formula	space group	system	theory	remark	triple acceptor level (3−/2−) above Ev [eV]	triple acceptor level (3−/2−) below Ec [eV]
ZWP	Pbcn, #60	substitutional Co on the Zr site (Co_Zr)	DFT-HSE06	further charges may be stable	5.12	0.15